First-principles data

ThFeH6 in R-3m, Lu substituting for Th, 1 in 4; GGA-PBEsol; calculated widest gap near the Fermi level 1.036 eV; calculated gap between filled and empty levels 0.000 eV
Co2P2O7 in P21/c, monoclinic; AM05 (remark: not the ground state; doubtful); calculated widest gap near the Fermi level 0.574 eV
ZnBi2MnO6 in R3, rhombohedral, neutral antisite Zn on the Bi sublattice (site 1 of 2), 30-atom supercell; PBEsol+U (remark: doubtful); calculated widest gap near the Fermi level 0.514 eV
LiAgAl2S4 in I-4, tetragonal; HSEsol; calculated widest gap near the Fermi level 3.779 eV; calculated gap between filled and empty levels 3.779 eV